DFT results

Task: estimate the GGA-PBE result for a (100)-oriented SbGa₂P₂As surface (Imm2) (3.9 Å film).
Answer: mean distance to the nearest neighbour 2.390 Å, distance between the film's outermost nuclei 2.551 Å and shortest distance between two atoms 2.310 Å

Q: What does GGA-PBE give for a (100)-oriented InSc₂YN₄ surface (I-4m2) (7.0 Å film)?
A: The mean distance to the nearest neighbour is 2.236 Å, the distance between the film's outermost nuclei is 4.746 Å and the shortest distance between two atoms is 2.169 Å.

Task: estimate the GGA-PBEsol result for a (100)-oriented NiTiSi₂ surface (Pmn2₁) (3.8 Å film).
Answer: mean distance to the nearest neighbour 2.357 Å, distance between the film's outermost nuclei 2.260 Å and shortest distance between two atoms 2.271 Å

Task: estimate the GGA-PBEsol result for a (010)-oriented NbLaBa₂O₆ surface (C2/m) (6.1 Å film).
Answer: mean distance to the nearest neighbour 2.131 Å, distance between the film's outermost nuclei 4.905 Å and shortest distance between two atoms 1.837 Å

Q: What does rev-vdW-DF2 give for an ultrathin sheet of 3R graphite (C) (4 layers)?
A: The mean distance to the nearest neighbour is 1.423 Å, the height between the outermost atoms is 10.03 Å and the mean spacing of the layers is 3.343 Å.

Q: What does GGA-PBE give for a (11-20)-oriented YLa surface (R3m) (7.4 Å film)?
A: The mean distance to the nearest neighbour is 3.501 Å, the distance between the film's outermost nuclei is 5.678 Å and the shortest distance between two atoms is 3.414 Å.

Q: What does GGA-PBE give for a (100)-oriented CdCaF₄ surface (Pmmn) (3.9 Å film)?
A: The mean distance to the nearest neighbour is 2.252 Å, the distance between the film's outermost nuclei is 2.151 Å and the shortest distance between two atoms is 2.234 Å.

Task: estimate the GGA-PBE result for a (11-20)-oriented BeGePAs surface (R3m) (9.5 Å film).
Answer: mean distance to the nearest neighbour 2.234 Å, distance between the film's outermost nuclei 8.190 Å and shortest distance between two atoms 2.153 Å

Task: estimate the GGA-PBE result for a (010)-oriented GaTi₂Si surface (Pmc2₁) (5.1 Å film).
Answer: mean distance to the nearest neighbour 2.599 Å, distance between the film's outermost nuclei 5.075 Å and shortest distance between two atoms 2.553 Å

Task: estimate the GGA-PBEsol result for a (001)-oriented MnS₂ surface (Pa-3) (5.4 Å film).
Answer: mean distance to the nearest neighbour 2.210 Å, distance between the film's outermost nuclei 4.245 Å and shortest distance between two atoms 2.207 Å

Task: estimate the GGA-PBE result for a film, in (0001) orientation, of LaCl₃ (about 9 Å thick, with Br for the outermost Cl).
Answer: mean distance to the nearest neighbour 2.877 Å, height between the outermost atoms 7.306 Å and distance from a replaced site to the nearest atom of the rest of the film 2.911 Å

Q: What does GGA-PBE give for a (001)-oriented Al₄Ti surface (Immm) (7.0 Å film)?
A: The mean distance to the nearest neighbour is 2.818 Å, the distance between the film's outermost nuclei is 5.664 Å and the shortest distance between two atoms is 2.798 Å.

Task: estimate the GGA-PBE result for a (11-20)-oriented MgSiN₂ surface (R3m) (6.2 Å film).
Answer: mean distance to the nearest neighbour 1.767 Å, distance between the film's outermost nuclei 5.187 Å and shortest distance between two atoms 1.635 Å

Task: estimate the GGA-PBEsol result for the (010) surface of Ta2GeTe (Imm2) (7.2 Å film).
Answer: mean distance to the nearest neighbour 2.624 Å, distance between the film's outermost nuclei 5.776 Å and shortest distance between two atoms 2.487 Å

Task: estimate the GGA-PBEsol result for a (11-20)-oriented NbTaLi₂O₆ surface (R-3) (7.7 Å film).
Answer: mean distance to the nearest neighbour 1.920 Å, distance between the film's outermost nuclei 7.326 Å and shortest distance between two atoms 1.769 Å

Task: estimate the PBE+D3(BJ) result for a sheet of ZrSnS2Se2 (Pm) (2 layers).
Answer: mean distance to the nearest neighbour 2.592 Å, height between the outermost atoms 9.198 Å and mean spacing of the layers 5.969 Å

Q: What does GGA-PBEsol give for the (010) surface of NiCu5 (Cmmm) (21.2 Å film)?
A: The mean distance to the nearest neighbour is 2.484 Å, the distance between the film's outermost nuclei is 19.42 Å and the shortest distance between two atoms is 2.452 Å.

Task: estimate the r²SCAN+D3(BJ) result for a sheet of WMoS3Te (Pm) (2 layers).
Answer: mean distance to the nearest neighbour 2.448 Å, height between the outermost atoms 10.11 Å and mean spacing of the layers 6.621 Å

Q: What does GGA-PBEsol give for a (100)-oriented TaTiGeSi₃ surface (C2) (8.4 Å film)?
A: The mean distance to the nearest neighbour is 2.564 Å, the distance between the film's outermost nuclei is 6.834 Å and the shortest distance between two atoms is 2.497 Å.

Task: estimate the GGA-PBEsol result for a (10-10)-oriented Ga₂InTl₃C₃ surface (P-62m) (21.4 Å film).
Answer: mean distance to the nearest neighbour 2.361 Å, distance between the film's outermost nuclei 21.45 Å and shortest distance between two atoms 1.921 Å

Q: What does GGA-PBEsol give for a (100)-oriented InBAsP surface (Pmn2₁) (7.4 Å film)?
A: The mean distance to the nearest neighbour is 2.107 Å, the distance between the film's outermost nuclei is 6.304 Å and the shortest distance between two atoms is 1.887 Å.

Q: What does GGA-PBE give for the (11-20) surface of YAuGe (P63mc) (6.7 Å film)?
A: The mean distance to the nearest neighbour is 2.776 Å, the distance between the film's outermost nuclei is 5.024 Å and the shortest distance between two atoms is 2.674 Å.

Q: What does GGA-PBEsol give for a (100)-oriented Si₅C₃Ge₂ surface (C2) (3.8 Å film)?
A: The mean distance to the nearest neighbour is 1.967 Å, the distance between the film's outermost nuclei is 2.828 Å and the shortest distance between two atoms is 1.812 Å.

Task: estimate the PBE+D3(BJ) result for an ultrathin sheet of beta-GaSe (P6₃/mmc) (4 layers).
Answer: mean distance to the nearest neighbour 2.461 Å, height between the outermost atoms 28.75 Å and mean spacing of the layers 7.979 Å

Q: What does r²SCAN+rVV10 give for an ultrathin sheet of MoO₃-II (1 layer)?
A: The mean distance to the nearest neighbour is 1.754 Å, the height between the outermost atoms is 6.264 Å, the lattice constant a is 3.662 Å and the lattice constant b is 3.877 Å.

Q: What does GGA-PBEsol give for a (010)-oriented Al₃GaPSb₃ surface (Cm) (6.3 Å film)?
A: The mean distance to the nearest neighbour is 2.510 Å, the distance between the film's outermost nuclei is 4.959 Å and the shortest distance between two atoms is 2.332 Å.

Q: What does GGA-PBEsol give for a (010)-oriented PbSO₃ surface (P2₁/m) (5.3 Å film)?
A: The mean distance to the nearest neighbour is 1.705 Å, the distance between the film's outermost nuclei is 4.793 Å and the shortest distance between two atoms is 1.487 Å.

Task: estimate the GGA-PBE result for a (110)-oriented AlMn₂Nb surface (Fm-3m) (4.2 Å film).
Answer: mean distance to the nearest neighbour 2.466 Å, distance between the film's outermost nuclei 2.501 Å and shortest distance between two atoms 2.436 Å

Task: estimate the GGA-PBE result for the (11-20) surface of In4AlP5 (R3m) (6.2 Å film).
Answer: mean distance to the nearest neighbour 2.497 Å, distance between the film's outermost nuclei 4.701 Å and shortest distance between two atoms 2.333 Å

Task: estimate the GGA-PBE result for a film, in (110) orientation, of GaAgS₂ (about 8 Å thick (on the ordered crystal's own axes), with O for the outermost S).
Answer: mean distance to the nearest neighbour 2.168 Å, height between the outermost atoms 5.937 Å and distance from a replaced site to the nearest atom of the rest of the film 1.761 Å

Task: estimate the GGA-PBEsol result for a (11-20)-oriented B₃N₂P surface (P3m1) (4.1 Å film).
Answer: mean distance to the nearest neighbour 1.564 Å, distance between the film's outermost nuclei 3.674 Å and shortest distance between two atoms 1.447 Å

Q: What does PBE+D3(BJ) give for an ultrathin sheet of PtTaAs₂Br₂ (Pm) (1 layer)?
A: The mean distance to the nearest neighbour is 2.594 Å, the height between the outermost atoms is 4.369 Å, the lattice constant a is 3.463 Å and the lattice constant b is 5.796 Å.